Computed values

1. Rb2ZrBr6 [Fm-3m]: r²SCAN+rVV10 density-of-states mass of the electrons 8.44 mₑ, electron mass in the lightest direction 1.81 mₑ, electron mass in the heaviest direction 1.81 mₑ, electrons' distance to the next band at their edge 0.55 eV, density-of-states mass of the holes 5.91 mₑ, hole mass in the lightest direction 1.48 mₑ
2. La2(O2)3 [Pm-3]: r²SCAN volume 13 Å³ per atom
3. ZrTaN3 [R3c]: r²SCAN calculated band gap 2.0 eV
4. LiPt2In [I4/mmm]: GGA-PBEsol phonon-limited resistivity at 300 K along the best direction 3.14 μΩ cm, ratio of the highest to the lowest resistivity by direction 1.58, resistivity at 300 K of a square wire 8 nm wide 11.2 μΩ cm
5. Th2PON [P3m1]: r²SCAN energy of formation -2.6 eV per atom
6. cubic rubidium germanium bromide [Pm-3m]: r²SCAN net moment 0.0 μB per atom
7. MgRh5Hg2B2 [P4/mbm]: a learned potential, at 300 K with vibrations, on a structure that the potential relaxed and DFT didn't volume at 300 K with vibrations by a learned potential 13.56 Å³ per atom
8. Li7NbO4F4 [Fmm2]: HSE energy of formation -2.8 eV per atom
9. Sc3Ti2N5 [I4/mmm]: r²SCAN phonon-limited resistivity at 300 K along the best direction 40.42 μΩ cm, ratio of the highest to the lowest resistivity by direction 3.21, phonon-limited resistivity at 77 K by Ziman's formula in r2SCAN 7.07 μΩ cm, rise of the phonon-limited resistivity with temperature at 300 K in r2SCAN 0.398 % per K, Drude lifetime of the electrons at 300 K in r2SCAN 6.0 fs, plasma energy in r2SCAN 3.93 eV
10. Li2MgSnTe4 [I-42m]: r²SCAN+rVV10 density 4.31 g/cm³, energy above competing phases 19 meV/atom, cohesive energy 3.08 eV/atom
11. WS2 (tungsten disulfide) [R3m]: derived from a calculation of effective masses (r²SCAN on HSE06+D3's structure, without spin-orbit coupling) mean electron mass within the layers in r2SCAN 0.59 mₑ
12. HgGaSe [P3m1]: r²SCAN density 6.83 g/cm³, cohesive energy 2.37 eV/atom
13. BaSn2Bi [Cmcm]: r²SCAN volume 34 Å³ per atom
14. AlSbO4 (aluminum antimonate) [P2/c]: HSE calculated least direct gap 4.32 eV, density 5.92 g/cm³, energy above competing phases 13 meV/atom
15. LiYPb [F-43m]: r²SCAN net moment 0.0 μB per atom
16. KCo2As2 [I4/mmm]: r²SCAN+rVV10 density 5.44 g/cm³, energy above competing phases -41 meV/atom, cohesive energy 3.77 eV/atom, states at Fermi level 0.35 per eV per atom
17. monoclinic aluminum niobate: r²SCAN+rVV10 highest vibration at Γ, without the longitudinal shift 940 cm⁻¹, strongest Raman line between 120 and 400 cm⁻¹ 125 cm⁻¹, scattering efficiency of the strongest Raman line between 120 and 400 cm⁻¹ 59.5 10⁻⁹ per cm and steradian, scattering efficiency of all the Raman lines between 120 and 400 cm⁻¹, longitudinal ones aside 243.9 10⁻⁹ per cm and steradian, share of the strongest Raman line between 120 and 400 cm⁻¹ in the spectrum's area 6 %
18. Cu5Al4Si [C2/m]: r²SCAN volume 14 Å³ per atom
19. LiTaPd2 [I4/mmm]: GGA-PBEsol energy of formation -0.3 eV per atom
20. YPd [Pm-3m], wavelength: 633, thickness: 10: PBE, from the optical spectrum plasma energy of the free electrons 6.23 eV
21. Si(OH)F3 (trifluorosilanol) [Pc]: r²SCAN+rVV10 density 3.07 g/cm³, energy above competing phases 51 meV/atom, cohesive energy 4.85 eV/atom
22. NaCaSb [P-62m]: r²SCAN+rVV10 lowest optical vibration at Γ 72 cm⁻¹, highest vibration at Γ, with the longitudinal shift 228 cm⁻¹
23. KCu6Se6 [Fmmm]: r²SCAN energy of formation -0.3 eV per atom
24. double perovskite Cs2BiCuCl6 [Fm-3m]: r²SCAN+rVV10 net moment 0.0 μB per atom